Computed values

With an optimally tuned hybrid, we obtain for α-V2O5 in Pmmn (on the r2SCAN+rVV10 structure) a calculated band gap of 3.45 eV. As measured, it has an optical gap of 2.2 eV (orthorhombic, single crystal, optical absorption edge).